DFT results

Calculations on the dissociation of gaseous Au(PF3) into Au and PF3 with CCSD(T)//ωB97X-D3(BJ) (remark: not checked against measurements) yield a bond dissociation energy (BDE) at 0 K of 0.75 eV.